rSCAN gives Zr2TaSb (P4/mmm, No. 123) a volume of 21.0 Å³/atom.